Simulation summary

r²SCAN gives La3BN3F3 (space group #176) (temperature: 300) a lattice thermal conductivity in its best direction at 300 K by the Boltzmann equation in r2SCAN of 7.59 W/(m K), a lattice thermal conductivity in r2SCAN at 300 K in the worst direction of 3.74 W/(m K), a ratio of the lattice thermal conductivity in r2SCAN at 300 K in the best direction to that in the worst of 2.0, a mean lattice thermal conductivity with one isotope of each element at 300 K by the Boltzmann equation in r2SCAN of 5.04 W/(m K), a share of the lattice thermal conductivity that is tunnelling between modes at 300 K by the Boltzmann equation in r2SCAN of 5 % and a share of the heat-carrying phonons' scattering that is by four-phonon collisions at 300 K by the Boltzmann equation in r2SCAN of 5 %.

r2SCAN+rVV10 predicts that K3PdF5 (space group #62) has a net moment of 0.0 μB per atom.